According to DFT-r2SCAN, Mg2NbIr3 (Cmmm) has a lightness (L*) of 76, a redness (a*) of 1, a b* (CIELAB color) of -1 and a C* (CIELAB color) of 2.
At the DFT-r2SCAN level, monoclinic Sr5Zn5Ga2 (C2/m) shows a lightness (L*) of 79, a redness (a*) of 6, a b* (CIELAB color) of 7 and a C* (CIELAB color) of 9.
According to DFT-r2SCAN, orthorhombic Ti6C4Bi (Cmcm) has a lightness (L*) of 73, a redness (a*) of 0.00, a b* (CIELAB color) of -1 and a C* (CIELAB color) of 1.
At the r2SCAN+rVV10 level, orthorhombic CsInO (Cmce) shows a lightness (L*) of 66, a redness (a*) of -2, a b* (CIELAB color) of 7 and a C* (CIELAB color) of 7.